Mn2NiPtS4O16 (C2/m) was studied in HSE06 (remark: doubtful), where its hole effective mass mh* harmonically averaged over directions equals 7.843 m0. Within PBEsol, a slab model of the (100) surface of BaNi2Si (thickness: approx. 10 Å) is found to have a work function Φ of 2.87 eV. Within r2SCAN+SOC, a neutral N vacancy (site 3 of 3) in Hf3CN2 (P4/mmm) (48-atom cell, from the pure elements) (remark: doubtful: it includes the strain energy of another functional's geometry) is found to have a formation energy of 3.81 eV. Within HSE06, the (11-20) surface of InAl3As2Sb2 (R3m) (6.4-Å-thick slab) is found to have a VBM depth below vacuum of 5.42 eV.